formula & system & theory & peak restoring force F$_{max}$ on TiO [eV/Å] & increase in TiO height at maximum force F$_{max}$ [angstrom] & TiO desorption angle, measured from the normal as it comes clear [deg] & E$_{∥}$ of TiO as it clears the surface [eV] & ro-vibrational KE of TiO upon detachment from the surface [eV] & slab KE as the TiO fragment clears the surface [eV] \\
\hline
initially bare TiN(100), then modified (N replaced by 2 O: 5.6 per nm²) & recoil ejection of TiO from the surface, kick along the outward normal to the group TiO as a whole with ligands that it shared with its neighbours, which has 1 Ti-N, 3 Ti-O and 1 O-Ti bonds to the surface and whose Ti is outermost, 0.71 nm² cell at 0 K, one trajectory after a recoil of 13.4 eV & r2SCAN molecular dynamics & 5.60 & 0.610 & 31 & 0.12 & 1.01 & 1.25 \\